DFT results

Ca₂SiSe₄ (space group Pnma)
functional: r2SCAN+rVV10
highest principal lattice thermal conductivity (LTC) at 300 K from an r2SCAN phonon BTE calculation: 3.15 W/m·K

Ag2MgSiS4 (space group I-42m)
functional: r²SCAN
ε_elec from r2SCAN: 5.31

K2Ti4O9 (space group C2/m)
functional: the Bethe-Salpeter equation for an X-ray absorption spectrum (on r2SCAN's bands)
remark: at one of O's 9 sites
BSE-calculated cross-section σ at the first peak of the oxygen K-edge NEXAFS spectrum: 1.60 Mb

Ba2Sc2O5 (space group Ima2)
functional: PBE0
calculated VBM–CBM gap: 5.03 eV

Cu₂CdSnTe₂Se₂ (space group Fmm2)
functional: r2SCAN+rVV10
cutoff MFP giving half of the total lattice thermal conductivity at 300 K by the BTE with the r2SCAN meta-GGA: 103.1 nm
4ph scattering rate Γ_4ph normalised by the total rate for heat-carrying modes at 300 K (BTE with r2SCAN force constants): 18.6 %

Sc4MgIn3 (space group Pmma)
functional: r2SCAN+rVV10
atomic volume: 22.1 A^3/atom

Zr2Mn3Ir (space group R-3m)
functional: r²SCAN
formation enthalpy: -0.47 eV/atom

ZrWO₄ (space group I4₁/amd)
functional: r2SCAN+U
mean free path at which the normalized cumulative κ_ph reaches 0.5 at 300 K in r²SCAN+U BTE calculations: 30.3 nm
r2SCAN+U BTE 4ph share of heat-carrying phonon scattering at T = 300 K: 3.7 %

CdZn₂Te₃ (space group Cc)
functional: HSEsol
optical permittivity ε_opt: 7.40
min. optical phonon freq. (Γ point): 37 cm^-1
maximum phonon frequency ω_max at Γ (with NAC): 203 cm^-1

FeAl₆ (space group Cmcm), (201) facet, NSP calculation
functional: r²SCAN
γ_surf: 1.35 J/m2

MgSnP2 (space group I-42d)
functional: HSE06+D3
atomic volume: 24.0 A^3/atom

rutile MnO₂
functional: r2SCAN+U
net magnetization: 0.00 μ_B/atom